Computed values

[DFT (LDA)] S1 Se5 Sn4 (space group C2/m): N(E) within ~0.2 eV of EF = 0.322 states/eV per atom
[r²SCAN-L] N1 V6 Zn2 (space group P4/mmm): N(E) within ~0.2 eV of EF = 0.868 states/eV per atom
[hybrid DFT (HSE06)] Hf1 Pt4 Sc1 Si2 (space group Amm2): N(E) within ~0.2 eV of EF = 0.227 states/eV per atom
[DFT (PBEsol)] Cu3 Pd4 Pt1 (space group Pmmm): N(E) within ~0.2 eV of EF = 0.886 states/eV per atom, Hill shear modulus = 63.13 GPa, polycrystalline Young's modulus (Hill) = 171.4 GPa, Poisson's ratio (Hill) = 0.357, longitudinal wave speed cL in a polycrystal = 4.777 km s⁻¹, polycrystalline transverse sound velocity = 2.251 km s⁻¹
[DFT (PBEsol)] Ca1 Cu1 O2 (space group Cmmm), at 12 GPa: N(E) within ~0.2 eV of EF = 0.260 states/eV per atom
[DFT (PBEsol)] C1 Cr1 Fe2 Sn1 (space group P4/mmm): N(E) within ~0.2 eV of EF = 0.914 states/eV per atom, spin polarization near the Fermi level = -10.39 %, Hill shear modulus = 114.4 GPa, polycrystalline Young's modulus (Hill) = 287.8 GPa, elastic stiffness constant C11 = 362.8 GPa, elastic stiffness constant C12 = 69.38 GPa
[DFT (r2SCAN)] ZrIr2Au (space group P4/mmm), +2% uniaxial strain along [001]: N(E) within ~0.2 eV of EF = 0.766 states/eV per atom, average vF = 3.326 10⁵ m/s, energy difference ΔE with respect to the unstrained lattice = 4.804 meV atom⁻¹, tension-positive uniaxial stress = 4.561 GPa
[v2-sregTM] O3 V1 Y1 (space group Pm-3m): N(E) within ~0.2 eV of EF = 0.671 states/eV per atom, spin polarization near the Fermi level = 70.58 %